Calculated properties

| Formula | Case | Method | Remark | Result |
|---|---|---|---|---|
| low-cristobalite SiO2 (101) facet carrying trimethylsilyloxy groups at 2.4/nm² and OH at 2.4/nm² | F atom (in a molecule with no bond to the surface; bonded to Cl) of intact adsorbed ClF3, areal coverage of 0.61 per square nanometer | r2SCAN ΔSCF on r2SCAN+rVV10 geometries | not checked against measurements; one of several forms of this termination; at best metastable, as a reacted form is lower; less sure, as electrons probably drifted into a level that the hole pulls down; a charge-transfer final state, so the main line may lie higher | EB(F 1s) − EB(F 1s of gaseous ClF3, site bonded to Cl at 1.61 Å) -2.75 eV; final-state (screening) part of the F 1s shift (relative to F bonded to Cl in gaseous ClF3, 1.61 Å from its heavy neighbour) -1.96 eV |
| Pd_3 on OH-covered monoclinic HfO2(-111) (terminal OH: 2.3 nm⁻², bridging OH: 2.3 nm⁻²) | best structure from the search, no reaction with the substrate | rev-vdW-DF2 | the same calculation in r2SCAN+rVV10 missed its lab check | energy gain per atom on clustering of isolated adatoms (positive if clustering is favourable) -0.17 eV; reaction energy for cluster(N) → cluster(N−1) + isolated adatom, all adsorbed -0.16 eV; formation energy per atom with respect to bulk metal 1.82 eV; cohesive energy per atom of the adsorbed cluster, including its bonding to the surface, vs. free atoms (positive = bound) 2.20 eV |